B20 cobalt monosilicide [P2_13], uniaxial [111] strain of +2%, laterally clamped
functional: OFR2
theoretical band gap: 0.00 eV